* hydroxylated alpha-phase Al₂O₃ (0001) with 15.3 × 10¹⁴ bridging OH groups per cm², C atom (in C4H13AlNO; bonded to 3 H and C) of the adsorbed product of the step O-AlH2(NEtMe2)* + H2O → O-AlH(OH)(NEtMe2)* + H2 (earlier: AlH3(NEtMe2) binds at O-H and loses H as H2), adsorbed at a surface density of 0.73 × 10¹⁴ per cm²: HSE06 ΔSCF on r²SCAN+rVV10 geometries (remark: its lab check passed, but had no case like this; the product may have lower forms) BE(C 1s) relative to E_vac of the surface prior to adsorption (single-line experimental calibration) 289.14 eV
* aqueous cleavage of the Si-O bond of Si(OSiH3)2(O⁻)-OSiH3 (a cluster model of SiO2 in an alkali) by HF with H3O⁺, reactants plus 3 explicit H2O, preformed etchant complex conc. 1 M, associative mechanism: ωB97M-V/C-PCM//B3LYP-D4 (remark: this method missed its lab check; in ωB97M-V/SMD it lies below a neighboring minimum, so is no barrier from that side) Gibbs free energy of the second transition state (H transfer) relative to the separated reactants at 25 °C -79.4 kJ mol⁻¹, G_rel of the 3rd TS (Si-O bond-breaking step, T = 25 °C, zero at isolated reactants) -83.3 kJ mol⁻¹
* m-zirconium oxide, carbon dopant on an oxygen site, 4-fold Zr-coordinated O site, mean distance 2.21 Å, total magnetic moment 1 μB for q = +1 and 0 μB for q = 0, metastable configuration for q = +1: DD-r²SCAN (remark: one charge is never the lowest (negative U)) E(+/0) - E_VBM 3.32 eV, E_CBM - E(+/0) 2.69 eV
* amorphous In-Zn oxide (In:Zn = 5:1), O atom (bonded to 3 In; 3.42 Å from the defect) at interstitial H (charge -1; as a hydroxyl; nearest metals In at 2.6 Å, In at 3.0 Å, In at 3.0 Å, In at 3.3 Å and In at 3.3 Å): HSE06 on r²SCAN geometries (remark: such values missed their lab check; a learned potential made the glass; the structure isn't a minimum in HSE06; it may ionize in a larger cell; metals trap two of the electrons, and in HSE06 such forms are almost never as stable as charge +1; includes a lasting rearrangement of the glass) nuclear quadrupole coupling constant C_Q of ¹⁷O 6.25 MHz
* amorphous 1:2:1 indium-gallium-zinc oxide, Ga atom (bonded to 4 O; 2.00 Å from the defect) at an O vacancy (charge +2; the missing O was bonded to 1 In and 2 Ga; nearest metals Ga at 2.0 Å, In at 2.4 Å, Ga at 3.0 Å, Ga at 3.1 Å and Ga at 3.2 Å): r2SCAN (remark: such values missed their lab check; a learned potential made the glass) ⁷¹Ga quadrupole coupling C_Q (eQV_zz/h) -19.4 MHz, electric field gradient asymmetry parameter 0.88
* the aqueous cleavage of the B-O bond of B(OH)2-OSi(OH)3 (a cluster model of borosilicate glass) by OH⁻, 2 further explicit waters, etchant at 1 mol/L, associative path: ωB97M-V/C-PCM//B3LYP-D4 (remark: this method missed its lab check) activation free energy at 25 °C (largest rise from the reactants or any earlier minimum) 52.9 kJ mol⁻¹, decadic logarithm of the Eyring–Polanyi rate per bond in s⁻¹ at 25 °C with etchant at 1 mol dm⁻³ 3.5
* adsorbate-free Si₀.₅Ge₀.₅(100)-p(2×2) (buckled dimers), etch step (*Ge)(*GeCl)(*Si)SiCl → the surface without it + SiCl2(g) (SiCl2 leaving, with its neighbour's Cl; once the site has reacted with 1 Cl2), computational cell spanning 1.22 nm² in the surface plane: r²SCAN+rVV10 (remark: for the first to leave a perfect terrace; one random arrangement of the alloy) zero point correction to the reaction energy (separated products) -0.09 eV
* wurtzite GaN (P63mc), As on N's site next to interstitial N, net spin 1 μB at charge 0 and 0 μB at charge -1: HISS + one-dimensional multiphonon theory with HSE06 coupling (remark: the pair isn't bound at some charges; such values missed their lab check badly, and real capture can be far faster) direct multiphonon electron capture cross-section at 300 K, charge state 0 3.5e-16 cm²
* first intermediate in the aqueous cleavage of the Si-O bond of SiF3-OAl(OH)3⁻ (a cluster model of a silicate of Al) by OH⁻, 3 further explicit waters, etchant at 1 mol/L, associative path; at this point: adduct: B3LYP-D4/C-PCM (remark: continuum solvation is poor at so high a charge) length of the Si–O bond to the leaving group 1.605 Å
* Cl at the Σ9 (221)[1-10] symmetric tilt grain boundary in bcc W, most stable site, one solute atom per 0.90 nm²: r2SCAN minimum Cl-W distance from the solute 2.41 Å, Bader charge of the Cl solute -0.81 e, volume of the Voronoi polyhedron around the Cl solute 17.2 Å³
* slab model of the orthorhombic Pbcn Hf₀.₅Zr₀.₅O₂ (111) surface (free-standing, 2 cation layers), indices based on a 4.9 × 5.7 × 5.2 Å unit cell, layered Hf/Zr ordering, bare surfaces: HSE06 on r²SCAN+rVV10 geometries (remark: this method missed its lab check; it may have no barrier to the lower form; only metastable; the k-mesh can miss a band edge) ionisation energy I from bulk Ev at the face with higher E_vac 8.32 eV, IP (bulk VBM, lower-vacuum-level side) 8.09 eV
* CH₃CH(CH₃)NCCH₃ adsorbed on the Al-terminated NiAl(100) surface: r²SCAN+rVV10//rev-vdW-DF2 (remark: the same calculation in rev-vdW-DF2 missed its lab check) formation energy (gas-phase references: CH₄, NH₃, H₂) 3.02 eV